Relaxed structures from a DFT study of SiCl2F2 adsorbed on Si-terminated HfSi(210) (axes b < c < a)

They can include metastable forms and reference structures, such as a clean host or a free molecule. Learned potentials proposed many of the starting structures, and made any amorphous part.

A slab (Cl2F2Hf24Si25), relaxed in rev-vdW-DF2 with the first 20 atoms held:
53
Lattice="11.48 0 0 -4.7718 9.3161 0 0 0 25" pbc="T T F"
Si 0.788 1.233 6
Si 4.815 4.577 6
Si -1.598 5.891 6
Si 2.429 9.235 6
Hf 9.566 1.217 6.156
Hf 3.223 2.393 6.156
Hf 7.18 5.875 6.156
Hf 0.837 7.051 6.156
Hf 6.514 2.595 6.669
Hf 0.172 3.771 6.669
Hf 4.129 7.253 6.669
Hf -2.214 8.428 6.669
Si 4.923 0.411 6.825
Si 8.95 3.754 6.825
Si 2.537 5.069 6.825
Si 6.564 8.412 6.825
Si 2.329 3.303 8.543
Si 7.395 4.618 8.543
Si -0.057 7.961 8.543
Si 5.009 9.276 8.543
Hf 0.737 1.109 8.761
Hf 4.685 4.613 8.758
Hf -1.649 5.767 8.762
Hf 2.299 9.274 8.752
Hf 4.03 1.339 9.241
Hf 1.643 5.999 9.241
Hf 9.174 2.484 9.25
Si 0.077 3.759 9.35
Hf 6.791 7.144 9.252
Si -2.309 8.416 9.35
Si 6.449 2.528 9.372
Si 4.065 7.189 9.355
Hf 2.236 3.337 11.181
Hf 7.365 4.531 11.189
Hf -0.154 7.994 11.18
Hf 4.98 9.189 11.188
Si 2.556 7.984 11.335
Si -0.149 2.078 11.352
Si 4.946 3.32 11.364
Si -2.538 6.733 11.359
Hf 1.583 0.085 11.624
Hf -0.794 4.749 11.626
Hf 4.352 5.902 11.621
Hf 6.74 1.243 11.681
Si 3.968 1.192 12.046
Si 9.049 2.558 12.05
Si 1.606 5.853 12.061
Si 6.647 7.201 12.066
F 6.758 0.985 14.131
Cl 4.228 8.621 15.089
F 1.311 8.121 15.29
Si 2.354 9.304 15.345
Cl 6.895 1.036 17.049

A slab (Cl2F2Hf24Si25), relaxed in rev-vdW-DF2 with the first 20 atoms held:
53
Lattice="11.48 0 0 -4.7718 9.3161 0 0 0 25" pbc="T T F"
Si 0.788 1.233 6
Si 4.815 4.577 6
Si -1.598 5.891 6
Si 2.429 9.235 6
Hf 9.566 1.217 6.156
Hf 3.223 2.393 6.156
Hf 7.18 5.875 6.156
Hf 0.837 7.051 6.156
Hf 6.514 2.595 6.669
Hf 0.172 3.771 6.669
Hf 4.129 7.253 6.669
Hf -2.214 8.428 6.669
Si 4.923 0.411 6.825
Si 8.95 3.754 6.825
Si 2.537 5.069 6.825
Si 6.564 8.412 6.825
Si 2.329 3.303 8.543
Si 7.395 4.618 8.543
Si -0.057 7.961 8.543
Si 5.009 9.276 8.543
Hf 0.737 1.109 8.76
Hf 4.685 4.613 8.759
Hf -1.649 5.767 8.763
Hf 2.299 9.275 8.753
Hf 4.03 1.339 9.24
Hf 1.643 5.999 9.24
Hf 9.174 2.484 9.25
Si 0.077 3.76 9.349
Hf 6.791 7.144 9.253
Si -2.309 8.416 9.35
Si 6.449 2.528 9.374
Si 4.065 7.189 9.355
Hf 2.236 3.336 11.179
Hf 7.365 4.532 11.19
Hf -0.154 7.995 11.181
Hf 4.98 9.19 11.187
Si -0.149 2.079 11.35
Si 2.555 7.986 11.337
Si 4.947 3.322 11.364
Si -2.538 6.734 11.363
Hf 1.583 0.085 11.624
Hf -0.794 4.748 11.625
Hf 4.352 5.904 11.621
Hf 6.74 1.244 11.686
Si 3.966 1.195 12.043
Si 9.05 2.557 12.052
Si 1.606 5.851 12.056
Si 6.646 7.203 12.068
F 6.749 1.017 14.136
Cl 3.866 8.326 15.197
Cl 0.51 8.061 15.33
Si 2.104 9.283 15.357
F 6.859 0.862 16.659

A slab (Cl2F2Hf24Si25), relaxed in rev-vdW-DF2 with the first 20 atoms held:
53
Lattice="11.48 0 0 -4.7718 9.3161 0 0 0 25" pbc="T T F"
Si 0.788 1.233 6
Si 4.815 4.577 6
Si -1.598 5.891 6
Si 2.429 9.235 6
Hf 9.566 1.217 6.156
Hf 3.223 2.393 6.156
Hf 7.18 5.875 6.156
Hf 0.837 7.051 6.156
Hf 6.514 2.595 6.669
Hf 0.172 3.771 6.669
Hf 4.129 7.253 6.669
Hf -2.214 8.428 6.669
Si 4.923 0.411 6.825
Si 8.95 3.754 6.825
Si 2.537 5.069 6.825
Si 6.564 8.412 6.825
Si 2.329 3.303 8.543
Si 7.395 4.618 8.543
Si -0.057 7.961 8.543
Si 5.009 9.276 8.543
Hf 0.74 1.107 8.762
Hf 4.686 4.613 8.751
Hf -1.648 5.766 8.768
Hf 2.3 9.271 8.754
Hf 4.026 1.337 9.241
Hf 1.643 5.996 9.243
Hf 6.794 7.144 9.248
Hf 9.181 2.485 9.251
Si 6.452 2.527 9.352
Si 0.081 3.758 9.352
Si 4.065 7.185 9.353
Si -2.309 8.416 9.369
Hf 2.241 3.332 11.18
Hf 7.37 4.527 11.185
Hf -0.147 7.99 11.185
Hf 4.982 9.181 11.188
Si -0.15 2.069 11.338
Si 4.952 3.321 11.347
Si -2.534 6.733 11.367
Si 2.562 7.979 11.361
Hf 6.744 1.243 11.618
Hf -0.793 4.742 11.631
Hf 4.349 5.896 11.617
Hf 1.591 0.089 11.69
Si 6.642 7.179 12.042
Si 4.009 1.195 12.05
Si 9.038 2.544 12.061
Si 1.606 5.845 12.064
F 1.357 0.285 14.139
F 0.36 2.465 15.044
Cl 10.081 0.08 15.216
Si 0.429 0.91 15.303
Cl 1.371 0.546 17.046

A slab (Cl2F2Hf24Si25), relaxed in rev-vdW-DF2 with the first 20 atoms held:
53
Lattice="11.48 0 0 -4.7718 9.3161 0 0 0 25" pbc="T T F"
Si 0.788 1.233 6
Si 4.815 4.577 6
Si -1.598 5.891 6
Si 2.429 9.235 6
Hf 9.566 1.217 6.156
Hf 3.223 2.393 6.156
Hf 7.18 5.875 6.156
Hf 0.837 7.051 6.156
Hf 6.514 2.595 6.669
Hf 0.172 3.771 6.669
Hf 4.129 7.253 6.669
Hf -2.214 8.428 6.669
Si 4.923 0.411 6.825
Si 8.95 3.754 6.825
Si 2.537 5.069 6.825
Si 6.564 8.412 6.825
Si 2.329 3.303 8.543
Si 7.395 4.618 8.543
Si -0.057 7.961 8.543
Si 5.009 9.276 8.543
Hf 0.74 1.107 8.76
Hf 4.685 4.613 8.753
Hf -1.647 5.765 8.767
Hf 2.299 9.272 8.753
Hf 4.026 1.338 9.237
Hf 1.642 5.996 9.241
Hf 6.793 7.145 9.248
Hf 9.18 2.485 9.251
Si 6.451 2.527 9.353
Si 0.081 3.756 9.354
Si 4.064 7.185 9.353
Si -2.309 8.415 9.368
Hf 2.239 3.332 11.192
Hf 7.371 4.526 11.187
Hf -0.146 7.987 11.181
Hf 4.981 9.184 11.184
Si -0.149 2.069 11.344
Si 4.952 3.322 11.352
Si -2.536 6.733 11.363
Si 2.562 7.981 11.354
Hf 6.747 1.244 11.62
Hf -0.797 4.744 11.628
Hf 4.348 5.899 11.619
Hf 1.595 0.089 11.688
Si 4.012 1.186 12.03
Si 6.64 7.183 12.044
Si 9.043 2.543 12.067
Si 1.6 5.855 12.055
Cl 1.237 0.079 14.498
Cl 2.092 3.342 14.846
F 3.89 1.048 15.492
Si 2.368 1.465 15.531
F 1.881 1.369 17.033

A slab (Cl2F2Hf24Si25), relaxed in rev-vdW-DF2 with the first 20 atoms held:
53
Lattice="11.48 0 0 -4.7718 9.3161 0 0 0 25" pbc="T T F"
Si 0.788 1.233 6
Si 4.815 4.577 6
Si -1.598 5.891 6
Si 2.429 9.235 6
Hf 9.566 1.217 6.156
Hf 3.223 2.393 6.156
Hf 7.18 5.875 6.156
Hf 0.837 7.051 6.156
Hf 6.514 2.595 6.669
Hf 0.172 3.771 6.669
Hf 4.129 7.253 6.669
Hf -2.214 8.428 6.669
Si 4.923 0.411 6.825
Si 8.95 3.754 6.825
Si 2.537 5.069 6.825
Si 6.564 8.412 6.825
Si 2.329 3.303 8.543
Si 7.395 4.618 8.543
Si -0.057 7.961 8.543
Si 5.009 9.276 8.543
Hf 0.738 1.108 8.768
Hf 4.686 4.612 8.754
Hf -1.646 5.765 8.763
Hf 2.3 9.271 8.751
Hf 4.029 1.338 9.243
Hf 9.18 2.486 9.247
Hf 1.64 5.995 9.241
Hf 6.795 7.143 9.251
Si 6.451 2.527 9.353
Si 0.077 3.758 9.369
Si 4.066 7.185 9.352
Si -2.305 8.415 9.352
Hf 2.239 3.332 11.185
Hf 7.368 4.523 11.187
Hf -0.145 7.99 11.181
Hf 4.984 9.185 11.185
Si -2.536 6.727 11.34
Si 2.566 7.979 11.347
Si -0.149 2.075 11.366
Si 4.947 3.321 11.361
Hf 1.592 0.084 11.631
Hf 6.735 1.238 11.617
Hf 4.358 5.901 11.618
Hf -0.795 4.746 11.69
Si 9.028 2.521 12.041
Si 1.623 5.853 12.05
Si 3.992 1.187 12.064
Si 6.652 7.202 12.061
F -1.025 4.932 14.138
F -2.01 7.107 15.066
Cl 7.699 4.73 15.213
Si -1.949 5.549 15.309
Cl -1.009 5.16 17.049
